First-principles data

r²SCAN+rVV10 predicts that RbCsCl (P4/nmm) has a density of 2.50 g cm⁻³, a decomposition energy (negative if stable) of 65 meV/atom, a cohesive energy (E_coh) of 2.47 eV per atom and a total DOS at the Fermi energy of 0.34 per eV per atom.

r2SCAN meta-GGA predicts that K2Li2Ge (P-3m1) has a net spin moment of 0.00 μB/atom.

r²SCAN+rVV10 gives MgK2GeS4 (I-42m) an average volume per atom of 23.3 A^3/atom.

r2SCAN meta-GGA gives NiTiGe half-Heusler a Debye velocity vD of 4.16 km s⁻¹, a maximum sound velocity over all directions of 6.67 km s⁻¹, a min. single-crystal sound speed (all directions) of 3.48 km s⁻¹, an acoustic impedance Z (polycrystal) of 43.8 MRayl and a minimum lattice thermal conductivity at 300 K (Cahill model) of 1.09 W/m·K.